Computed values

According to HSE06-D3(BJ)//r2SCAN+rVV10, the reaction Ru(PhEt)(Et-chd·H)* + H2 → RuH(PhEt)* + Et-chd·H2 on β-Si3N4(0001) with 6.0 OH and 6.0 NH per nm², carrying the product of O-H* + Ru(PhEt)(Et-chd) → O-Ru(PhEt)(Et-chd·H)* (1.50 nm² cell) (remark: not checked against measurements; the slab has a lower form) has a reaction energy to the adsorbed products, relative to the separated reactants of 0.49 eV, a ΔEr for non-interacting reactants going to non-interacting products of 0.47 eV and an energy required to desorb the gaseous product of -0.02 eV.
At the transition-state theory on rev-vdW-DF2//r2SCAN+rVV10 level, the reaction HfCp2Me2 → Hf(C5H5)2Me* + Me* (HfCp2Me2 = bis(cyclopentadienyl)dimethylhafnium) at a full inhibitor layer of pyridine (bound by pyridine → C5H4N* + ½ H2; 4.7 per nm²), less one molecule per cell, on bare Cu(111) (1.48 nm² cell, gas at 10 Pa) (remark: not checked against measurements; from a constrained structure, not a true saddle; its electronic state is in doubt; with estimated vibrations) shows an Arrhenius activation energy of the surface reaction starting from the adsorbed state at 250 °C of 1.78 eV, a log10 k_fwd (k_fwd in s⁻¹, adsorbed reactant) at 250 °C of -5.1, a log10 kr (reverse reaction, kr in s⁻¹) at 250 °C of 4.4 and a log10 of the gross forward rate per site in s⁻¹ at 250 °C, not corrected for the reverse reaction of -14.2.
According to r2SCAN+rVV10, the reaction Mo(cht)(CO)3 → Mo(cht)(CO)2* + CO (Mo(cht)(CO)3 = tricarbonyl(cycloheptatriene)molybdenum) on native oxide of tungsten, modeled as amorphous WO3 with 4.1 OH per nm² (1.46 nm² of surface per supercell) (remark: not checked against measurements; one patch of a glass that a learned potential made) has a ΔEr for non-interacting reactants going to non-interacting products of 0.56 eV and an energy of the separated products relative to the separated reactants, with surface annealing of 0.45 eV.
According to optB88-vdW//r2SCAN+rVV10, the reaction O-[C3H9Si]* + Mn(iPr-amd)2 → O-Mn(iPr-amd)* + [C3H9Si]iPr-amd (Mn(iPr-amd)2 = bis(N,N'-diisopropylacetamidinato)manganese) at a full inhibitor layer of (dimethylamino)trimethylsilane (bound by SiMe3(NMe2) + H* → SiC3H9* + C2H7N; 2.8 per nm²) on amorphous SiO2 with 4.1×10¹⁴ OH/cm² (1.45 nm² of surface per supercell) (remark: not checked against measurements; a higher saddle may lie on the way; an unconfirmed saddle; one patch of a glass that a learned potential made; the slab has a lower form) has an apparent activation energy relative to the separated reactants of 2.21 eV and a reaction barrier from the adsorbed state of 3.50 eV.